First-principles data

gaseous HfBr3, name: hafnium tribromide
functional: G0W0@ωB97X-D3(BJ)//ωB97X-D3(BJ)
remark: not checked against measurements
IE of occupied level 1, numbered from the top with degenerate levels merged: 7.9 eV
IE of occupied level 2, numbered from the top with degenerate levels merged: 11.0 eV
IE of occupied level 3, numbered from the top with degenerate levels merged: 11.5 eV
IE of occupied level 4, numbered from the top with degenerate levels merged: 12.3 eV
IE of occupied level 5, numbered from the top with degenerate levels merged: 13.2 eV
IE of occupied level 6, numbered from the top with degenerate levels merged: 23.9 eV

B1 magnesium oxide, Fe replacing Mg, charge state +1, S = 5/2, approximately Oh symmetry
functional: PBEsol on HSE06 geometries
total spin population on the Fe atoms: 4.02 electrons
total spin population on the Mg atoms: 0.05 electrons
total spin population on the O atoms: 0.93 electrons

SnO2 (amorphous), reaction Sn-O + H2O → Sn-OH + H-O of one molecule with one Sn-O bond, attack at the Sn of one SnO5 unit, 1.97 Å bond picked for low final-state energy, leaving O shared by 2 Sn with a bridging angle of 142°
functional: rev-vdW-DF2 on r²SCAN+rVV10 geometries
remark: not checked against measurements; a learned potential made the glass; other bonds change too; the search is unsure in glasses with a metal
ΔE(free molecule + empty glass → pre-reaction complex): -0.34 eV

2H-aluminum nitride, Y–Zn defect pair (Y_Al–Zn_Al), charge 0, spin 1/2, about Cs symmetry, nucleus: Al with 4 N at 1.85 to 1.91 Å, 3.38 Å from the atom with the most spin, mean of 2 alike
functional: r²SCAN on HSE06 geometries
remark: the isotropic part lacks core polarization
a_iso(²⁷Al): -4.13 MHz
²⁷Al dipolar hyperfine coupling b (A∥ = a_iso + 2b): 0.31 MHz

gaseous Nb(NtBu)(NEt2), name: (tert-butylimido)(diethylamido)niobium
functional: binary-encounter-Bethe (BEB) theory on G0W0 levels//ωB97X-D3(BJ)
remark: not checked against measurements; a ground state's spin is unsure
total electron ionization cross section at 8 eV: 0.587 Å²
total electron ionization cross section at 10 eV: 2.00 Å²
total electron ionization cross section at 12 eV: 3.67 Å²
total electron ionization cross section at 15 eV: 7.75 Å²
total electron ionization cross section at 20 eV: 15.7 Å²
total electron ionization cross section at 30 eV: 26.5 Å²

adsorbate-free Cu (111) facet, N atom (bonded to 2 C and Ti; N-C 1.45 to 1.46 Å, N-Ti 1.91 Å) of intact adsorbed Ti(NMe2)4, surface coverage 0.67 nm⁻²
functional: r²SCAN on r²SCAN+rVV10 geometries
ground-state QTAIM charge of N: -1.24 e
Bader charge on N in the core-hole state, including the charge of the hole: -1.19 e
screening electrons gained by the adsorbate with the core hole (Bader count, which overstates charge transfer): 0.58

aqueous MoO2(OH)-OMoO2OH + HF reaction (Mo–O cleavage, MoO3 cluster model), +1 explicit H₂O, etchant 1 mol/L, metal coordinates the incoming group first
functional: ωB97M-V/C-PCM//B3LYP-D4
remark: this method missed its lab check; includes the metal's uptake of water; the metal may hold too few waters; forms with a further bridge, which can be much lower, were left out
ΔG of the reactant complex vs. separated reactants (25 °C): 33.8 kJ mol⁻¹
free energy of TS1 (Mo–F formation with H transfer) relative to the isolated reactants at 25 °C: 27.5 kJ mol⁻¹
ΔG of the intermediate vs. separated reactants (bond intact, new ligand other than H2O on the metal, 25 °C): -27.9 kJ mol⁻¹
relative Gibbs energy of the post-reaction complex (25 °C, separated reactants as zero): 26.3 kJ mol⁻¹

amorphous Al2O3 film on amorphous InGaZn4O7, O atom (bonded to 2 Al at 1.77 to 1.90 Å and 1 Ga at 1.86 Å; 0.4 Å into the amorphous Al2O3 from the interface) in a stack
functional: PBEsol ΔSCF on HSE06 geometries
remark: atoms' shifts narrowly missed their lab check; one small model of the interface
O 1s BE shift (reference: mean peak position inside the amorphous Al2O3 film): 0.63 eV
initial-state shift ΔEB of the O 1s level relative to its mean in the interior of the amorphous Al2O3: 0.99 eV
O 1s binding-energy shift due to final-state effects (reference: average line inside the amorphous Al2O3 film): -0.36 eV